The band of the antisymmetric C-H stretch of CH3 bonded to N (the lower in wavenumber of 2 such; 2 modes per cell) at the reacting site after the step O-H* + SiMe2(NMe2)2 → O-SiMe2(NMe2)* + HNMe2 on (101)-oriented alpha-cristobalite SiO₂ with 4.9 Q3 Si-OH surface sites per nm² (1.6 nm² surface cell) was studied in GGA-PBEsol (remark: such values missed their lab check in r2SCAN+rVV10; the product may have lower forms), where its intensity-weighted harmonic frequency ΣI_iω_i/ΣI_i equals 2981 cm^-1. Within rev-vdW-DF2, the band of the antisymmetric Mo-O stretch of O bonded to Mo (one mode per cell) at the reacting site after the step Si-H* + MoO2Cl2 → Si-MoO2Cl* + HCl on H-terminated Si(110) (one H per surface Si atom) (1.3 nm² surface cell) (remark: the product may have lower forms) is found to have a band position (harmonic approximation) of 948 cm^-1. Lutetium incorporated on the hafnium sublattice next to carbon incorporated on the oxygen sublattice (Lu_{Hf}–C_{O}) in monoclinic hafnium oxide (charge +3, at a 3-fold site of O, C1 symmetry, local vibrational mode: the 2nd highest of 3, an asymmetric O-C-O stretch) was studied in HSE06 at r2SCAN's lattice (remark: its lab check passed, but had no case like this; the structure may be metastable in r2SCAN), where its harmonic wavenumber ν̃ equals 1239 cm^-1. Within HSE06 at r2SCAN's lattice, carbon incorporated on the aluminum sublattice (C_{Al}) in alpha-alumina (space group R-3c, no. 167) (charge +1, C3 symmetry, local vibrational mode: the highest of 2, 2-fold degenerate) (remark: its lab check passed, but had no case like this) is found to have a harmonic wavenumber ν̃ of 1442 cm^-1.